compound, space group, case, functional, remark, result
coherent epitaxial Ta film on V(100), -, -, r2SCAN+rVV10, this method missed its lab check on wetting; the slab's magnetism may be an artefact, per-atom energy of deposited monolayer 1 relative to the unstrained bulk metal (negative if the film wets the substrate) 0.08 eV; differential formation energy per atom of monolayer 2 (reference: unstrained bulk metal) 0.37 eV; differential formation energy per atom of monolayer 3 (reference: unstrained bulk metal) 0.25 eV; energy per unit area to cover the bare substrate with one monolayer taken from the bulk metal 0.15 J/m2; first-layer binding energy per atom with respect to isolated gas-phase atoms (positive if bound) 8.22 eV; energy change per atom on swapping the first monolayer with the substrate's outermost layer 0.20 eV
S adatom on clean Ir(111), -, coverage 0.98 per nm², vdW-DF2, the same calculation in r2SCAN+rVV10 missed its lab check, "adsorption energy, defined as E(adsorbate/surface) − E(surface) − E(free adsorbate) -4.51 eV"
H2 adsorbed on H-terminated Ge(100)-(2×1) with one H per dimer atom, -, "coverage 0.78 per nm², intact", HSE06-D3//r2SCAN+rVV10, not checked against measurements, "adsorption energy, defined as E(adsorbate/surface) − E(surface) − E(free adsorbate) -0.09 eV"
bare W(100), -, "one impact of a neutral 8 eV He atom, incident along the normal, on a line that passes 0.19 Å from W 1.5 Å below the top and 0.21 Å from W 4.7 Å below the top, slab at 0 K, depths below the host's highest atom, negative above it", r2SCAN molecular dynamics, "one trajectory, not a mean", projectile depth after 22.7 fs 0.12 angstrom; projectile depth after 27.7 fs -0.41 angstrom; projectile depth after 31.8 fs -0.98 angstrom; projectile depth after 35.5 fs -1.59 angstrom; projectile depth after 42.5 fs -2.79 angstrom; projectile depth after 46 fs -3.40 angstrom
rutile SnO2, P4_2/mnm, "substitutional magnesium on the tin site (Mg_Sn), charge +1, spin 3/2, about Cs symmetry, nucleus: O with 2 Sn at 2.16 to 2.18 Å and 1 Mg at 2.22 Å, with the most spin, mean of 3 alike", DFT-HSE06, "a lower, rearranged state exists; the ground state is unsure", ¹⁷O HFC principal value A_ii (lowest in magnitude) 27.0 MHz; ¹⁷O A-tensor eigenvalue of intermediate magnitude 27.4 MHz; largest-magnitude principal value of the ¹⁷O hyperfine tensor -106 MHz; A_iso^core(¹⁷O) 38.5 MHz
"Cu adatom (single) on Cu(100), top layer Cu_3Zn in composition", -, -, transition-state theory on PBEsol with r2SCAN+rVV10's prefactor, "not checked against measurements; the added element's arrangement is assumed; the prefactor is assumed, and may be tenfold off", exchange frequency per pathway with a surface atom at 25 °C 1.4 s⁻¹; exchange frequency per pathway with a surface atom at 100 °C 440 s⁻¹; exchange frequency per pathway with a surface atom at 250 °C 310000 s⁻¹; exchange frequency per pathway with a surface atom at 400 °C 1.2e+07 s⁻¹
the gas-phase dissociative ionization e⁻ + IrO2(OH)2 → IrO(OH)2⁺ + O + 2 e⁻, -, -, ωB97M-V//ωB97X-D3(BJ), not checked against measurements, thermochemical threshold at 0 K 12.27 eV
gaseous Ti(C5Me5)(OMe)3, -, -, PBE0-D3(BJ), -, "shortest Ti-C distance, centre to ligand 2.358 angstrom; max. Ti-C bond length (central atom to ligand) 2.402 angstrom; shortest Ti-O distance, centre to ligand 1.796 angstrom; max. Ti-O bond length (central atom to ligand) 1.844 angstrom; IAO partial charge of the central Ti atom 1.42 e; net Bader charge on the Ti center 2.17 e"
dissociation of adsorbed CHCCH into adsorbed CHCC and H on the Co/Si-terminated CoSi2(110) surface, -, -, harmonic transition-state theory on RPBE//rev-vdW-DF2, -, "log10 k_f(200 °C) in s⁻¹ 4.2; log10 k_f(300 °C) in s⁻¹ 5.8; log10 k_f(400 °C) in s⁻¹ 7.0; common logarithm of the rate constant of the back reaction in s⁻¹ per site, at 300 °C and unit coverages 7.5"
gas-phase reaction Zr(OMe)4 + H2O → Zr(OH)(OMe)3 + MeOH, -, -, transition-state theory on PBE0-D3(BJ), not checked against measurements; the saddle lies below the separated products; the reactants first form a complex; the barrier from the reactants' complex may be much higher, log10 k_eff (s⁻¹) per molecule at 100 Pa co-reactant pressure and 200 °C 3.9; log10 k_eff (s⁻¹) per molecule at 100 Pa co-reactant pressure and 300 °C 3.8; log10 k_eff (s⁻¹) per molecule at 100 Pa co-reactant pressure and 400 °C 3.8
ZrNi2Al5, I4/mmm, r2SCAN structure, DFT-HSE06, -, ρ₀λ product along a (constant mean free path approximation) 13.5 ×10⁻¹⁶ Ω m²; ρλ along the c axis at constant λ 30.9 ×10⁻¹⁶ Ω m²; ratio λ/⟨σ⟩ of mean free path to direction-averaged conductivity (constant λ) 16.6 ×10⁻¹⁶ Ω m²
gaseous AsO, -, name: arsenic monoxide, ωB97M-V without VV10//ωB97X-D3(BJ), -, permanent dipole moment 2.81 D
isolated Si⁰–Cs⁰ atom pair, -, "lowest electronic state found, relative to the separate atoms", scalar-relativistic CCSD(T), not checked against measurements, interaction potential at an internuclear distance of 1.3 Å 54.16 eV; interaction potential at an internuclear distance of 1.4 Å 37.81 eV; interaction potential at an internuclear distance of 1.5 Å 26.20 eV; interaction potential at an internuclear distance of 1.6 Å 18.08 eV; interaction potential at an internuclear distance of 1.8 Å 8.539 eV; interaction potential at an internuclear distance of 2 Å 3.949 eV
"SiH3SiH* on TiSi2(131) (C54 phase, Si/Ti termination, cell with a < b < c)", -, -, r2SCAN+rVV10//rev-vdW-DF2, the same calculation in rev-vdW-DF2 missed its lab check; an adsorbate has partly split, energy of formation from SiH4(g) and H2(g) -1.89 eV
amorphous In-Ga-Zn oxide (In:Ga:Zn = 1:2:1), -, "O atom (bonded to 3 Ga and 1 Zn; 3.54 Å from the defect) at interstitial H (charge -1; as H on metal; nearest metals Ga at 1.7 Å, Zn at 1.7 Å, Ga at 2.5 Å, Zn at 2.7 Å and Ga at 3.0 Å)", DFT-r2SCAN, "not checked against measurements; a learned potential made the glass; usually not the lowest form at this charge; includes a lasting rearrangement of the glass; without the cell's charged background, about 0.2 eV higher per unit of positive charge; with the core hole its sign may differ", "initial-state O 1s core-level binding energy shift relative to the O average in the defect-free film 0.05 eV; O 1s binding energy shift in the initial-state approximation, relative to the same atom without the defect 0.10 eV"
"TiN (100), bare", -, "reaction [C4H3S]* + Ru(tmm)(CO)3 → [C4H3S]Ru(tmm)(CO)2* + CO (Ru(tmm)(CO)3 = tricarbonyl(trimethylenemethane)ruthenium) at a full inhibitor layer of thiophene (bound by thiophene → C4H3S* + ½ H2; 3.9 per nm²), 1.78 nm² cell, gas at 10 Pa", transition-state theory on rev-vdW-DF2//r2SCAN+rVV10, not checked against measurements; with estimated vibrations, "log10 of the site-normalized net reaction rate in s⁻¹ at 150 °C, with competing channels neglected -17.0; log10 of the site-normalized net reaction rate in s⁻¹ at 250 °C, with competing channels neglected -14.2; log10 of the site-normalized net reaction rate in s⁻¹ at 350 °C, with competing channels neglected -12.3"